With GGA-PBE, we obtain for the (100) surface plane of HfMoSi (space group Pnma, No. 62) (6.9 Å film) a work function of 3.02 eV.
With GGA-PBEsol, we obtain for the (001) surface plane of RuNiSi2 (space group P21, No. 4) (9.1 Å film) a work function of 4.49 eV.
Calculations on the (001) surface plane of C54 titanium disilicide (space group Fddd, No. 70) (4.3 Å film) with r²SCAN yield a work function of 3.90 eV. Experiment gives TiSi2 (Fddd) a work function of 3.95 eV.
With LDA, we obtain for the (111) surface plane of CaF2-type nickel disilicide (15.6 Å film) a work function of 4.66 eV. When NiSi2 (Fm-3m) is measured, the work function is 5.03 eV.
With LDA, we obtain for the (100) surface plane of NiFe (space group C2/m, No. 12) (4.1 Å film) a work function of 4.87 eV.
Calculations on the (11-20) surface of TiTaCN (space group R3m) (7.7 Å film) with GGA-PBEsol yield a work function of 3.67 eV.
With r²SCAN, we obtain for the (101) surface plane of titanium diantimonide (space group I4/mcm, No. 140) (4.4 Å film) a work function of 4.60 eV.
With GGA-PBEsol, we obtain for the (001) surface plane of rock-salt yttrium arsenide (5.8 Å film) a work function of 3.84 eV.